First-principles data

Mo<sub>2</sub>PtN in P6<sub>3</sub>/mmc was studied in r2SCAN, where its magnetization M equals 0.0 μB per atom.
Mn<sub>2</sub>Cr<sub>5</sub>SbO<sub>12</sub> in P-3m1 was studied in r2SCAN, where its magnetization M equals 0.0 μB per atom.
Within r2SCAN, Zr3In in Pmma is found to have a magnetization M of 0.0 μB per atom.
layered LiCoO2 in R-3m was studied in r2SCAN, where its magnetization M equals 0.0 μB per atom.
Ti<sub>2</sub>Ta<sub>5</sub>W<sub>2</sub>Hg<sub>2</sub>B<sub>16</sub> in R-3m was studied in r2SCAN, where its magnetization M equals 0.0 μB per atom.
Within r2SCAN, Ag<sub>23</sub>SnTcSb<sub>7</sub>O<sub>32</sub> in C2 is found to have a magnetization M of 0.0 μB per atom.
La<sub>7</sub>Sc<sub>8</sub>ThO<sub>24</sub> in Pm was studied in r2SCAN, where its magnetization M equals 0.0 μB per atom.
Within r2SCAN, ScRh3Ge2 in Imma is found to have a magnetization M of 0.0 μB per atom.
Ni4Ge3Si in P21/m was studied in r²SCAN+rVV10, where its magnetization M equals 0.0 μB per atom.
Li<sub>3</sub>Ti<sub>5</sub>Ir<sub>3</sub>Pt<sub>2</sub>Sn<sub>5</sub> in I-4m2 was studied in r²SCAN+rVV10, where its magnetization M equals 0.0 μB per atom.
Within r2SCAN, BiCu<sub>3</sub>Al<sub>4</sub>O<sub>12</sub> in Im-3 is found to have a magnetization M of 0.0 μB per atom.
Within r²SCAN+U, Ni<sub>8</sub>CoGe<sub>7</sub>Te<sub>8</sub>O<sub>48</sub> in P312 (remark: the magnetic order is undecided) is found to have a magnetization M of 0.1 μB per atom.
Within r²SCAN+rVV10, CdGe<sub>3</sub>Se<sub>4</sub> in R-3m is found to have a magnetization M of 0.0 μB per atom.
K<sub>2</sub>BaAu<sub>4</sub> in Pmma was studied in r2SCAN, where its magnetization M equals 0.0 μB per atom.
Within r²SCAN+rVV10, TlAsS<sub>3</sub> in Immm is found to have a magnetization M of 0.0 μB per atom.
Within r2SCAN, TiSi<sub>5</sub>N<sub>8</sub> in P-6 is found to have a magnetization M of 0.0 μB per atom.